Simulation summary

Calculations on an H-occupied O vacancy in amorphous Ga-Zn oxide with Ga:Zn = 2:1 with HISS (remark: a learned potential made the glass; not checked against measurements) yield a σ(E_m,min) over sites, metal-bound H → OH, q = +1 of 0.37 eV and a standard deviation over sites of the lowest single-hop migration barrier for H moving between metal atoms, charge state +1 of 0.70 eV.
With transition-state theory on ωB97M-V//PBE0-D3(BJ), we obtain for the gas-phase reaction SiMe3(NMe2) + HF → SiMe2F(NMe2) + CH4 (remark: not checked against measurements; the barrier from the reactants' complex may be much higher) a log10 of the pseudo-first-order rate constant in s⁻¹ at 100 Pa of co-reactant and 200 °C of -12.0, a log10 of the pseudo-first-order rate constant in s⁻¹ at 100 Pa of co-reactant and 300 °C of -9.6 and a log10 of the pseudo-first-order rate constant in s⁻¹ at 100 Pa of co-reactant and 400 °C of -7.8.